Computed values

crystal & symmetry & theory & remark & magnetization M [Bohr magnetons per atom] \\
\hline
Gd3Ag4Cd2 & I4/mmm & r2SCAN & the magnetic order is undecided & 0.00 \\
Na4SnS4 & P-421c & r2SCAN & - & 0.00 \\
KHCO2 & Cmcm, No. 63 & r2SCAN & - & 0.00 \\
NaBeAsO4 & I-4, No. 82 & r2SCAN+rVV10 & - & 0.00 \\